Within r2SCAN+rVV10, CoNb₄Te₄ (Pbam) is found to have an average QTAIM atomic volume of Co of 13.8 Å3, an average QTAIM atomic volume of Nb of 15.4 Å3 and an average QTAIM atomic volume of Te of 39.6 Å3.
Y₃IrAu₂In₃ (P6̄2m) was studied in r2SCAN, where its average QTAIM atomic volume of Y equals 15.8 Å3, its average QTAIM atomic volume of Ir equals 25.9 Å3, its average QTAIM atomic volume of Au equals 30.4 Å3 and its average QTAIM atomic volume of In equals 22.2 Å3.
Within r2SCAN, Sr₂Cu₂Sn (C2/c) is found to have an average QTAIM atomic volume of Sr of 20.4 Å3, an average QTAIM atomic volume of Cu of 23.0 Å3 and an average QTAIM atomic volume of Sn of 37.7 Å3.
Within r2SCAN+rVV10, Cs₈PI₅ (I4̄) is found to have an average QTAIM atomic volume of Cs of 41.2 Å3, an average QTAIM atomic volume of P of 52.5 Å3 and an average QTAIM atomic volume of I of 60.1 Å3.
Zr11Sb18 (I-42d) was studied in r2SCAN, where its average QTAIM atomic volume of Zr equals 16.0 Å3 and its average QTAIM atomic volume of Sb equals 29.3 Å3.
KBeInI₄ (P2₁/m) was studied in r2SCAN+rVV10, where its average QTAIM atomic volume of K equals 22.4 Å3, its average QTAIM atomic volume of Be equals 2.7 Å3, its average QTAIM atomic volume of In equals 33.1 Å3 and its average QTAIM atomic volume of I equals 49.9 Å3.
Gd₂O₂BrCl (P4mm) was studied in r2SCAN+rVV10, where its average QTAIM atomic volume of Gd equals 15.2 Å3, its average QTAIM atomic volume of O equals 12.0 Å3, its average QTAIM atomic volume of Br equals 30.1 Å3 and its average QTAIM atomic volume of Cl equals 25.9 Å3.
Within r2SCAN+rVV10, PdGeO4 (C2/m) is found to have an average QTAIM atomic volume of Pd of 11.0 Å3, an average QTAIM atomic volume of Ge of 6.5 Å3 and an average QTAIM atomic volume of O of 12.2 Å3.